formula, symmetry, method, static k value
Ca2PbO4, Pbam, PBE, 15.3
Si5GeN8, R-3m, PBE, 13.6